Simulation summary

[DD-PBE0 on HSE06 geometries] monoclinic ZrO2, substitutional W on the Zr site (W_Zr), charge -1, spin 3/2, about C1 symmetry, nucleus: W with 6 O at 2.03 to 2.23 Å, part of the defect and with the most spin: spin density integrated over the atom's Voronoi cell = 2.207 electrons
[PBEsol on HSE06 geometries] monoclinic HfO2 (P2_1/c, No. 14), substitutional Ti on the Hf site neighboring F in an interstitial position (Ti_Hf–F_i), charge -2, spin 1/2, about C1 symmetry, nucleus: Hf with 7 O at 2.06 to 2.24 Å, 3.37 Å from the atom with the most spin: spin density integrated over the atom's Voronoi cell = 0.009 electrons